Simulation summary

Formula; Symmetry; Theory; Remark; Highest zone-center phonon frequency [cm-1]
TlBiTe; Pnma; PET-OMat-S (machine-learned potential); without LO-TO splitting; 141